With r²SCAN, we obtain for the (1 0 0) surface plane of As₃Ga₂In [I4̄m2, No. 119] (10.4 Å thick film) a theoretical bandgap energy of 1.08 eV.